According to r2SCAN+rVV10, the reaction HfCp(NMe2)3 → Hf(C5H5)(NMe2)2* + NMe2* (HfCp(NMe2)3 = (cyclopentadienyl)tris(dimethylamido)hafnium) on clean tungsten (110) surface (1.13 nm² cell) (remark: crowded by its periodic images) has a Hf–N separation at the saddle point for the bond that breaks of 2.73 Å and a lower bound on the imaginary frequency along the reaction coordinate at the transition state of 89 cm⁻¹.